Calculated properties

- SiGeP2O (P21), +0.5% biaxial strain in the (010) plane: LAK direction-averaged hole mass m_h (harmonic mean) 0.850 m_e